At the LAK level, Y2PdNiAl4 in Amm2 (in the unit cell of Y2PdAuAl4) shows a density of electronic states g(E) within roughly 0.2 eV on either side of the Fermi level of 0.453 states/eV per atom.